Computed values

Crystal	Symmetry	Method	Result
Ru6WTi4Ta	Imm2	r2SCAN	average distance from Ti to its 8 nearest neighbors 2.669 Å
HfTi7Mo6	Pm	r2SCAN	average distance from Ti to its 8 nearest neighbors 2.773 Å; average distance from Hf to its 8 nearest neighbors 2.829 Å
Mo6Ti3Hf5	Pm	r2SCAN	average distance from Ti to its 8 nearest neighbors 2.835 Å; average distance from Hf to its 8 nearest neighbors 2.870 Å
Nb4Ti4Ta	Fmm2	r2SCAN	average distance from Ti to its 8 nearest neighbors 2.858 Å
IrMn3Ti2Hf2	Pmmm	PBEsol	average distance from Ti to its 8 nearest neighbors 2.659 Å
Mo10Nb3TiTa2	Amm2	r2SCAN	average distance from Ti to its 8 nearest neighbors 2.773 Å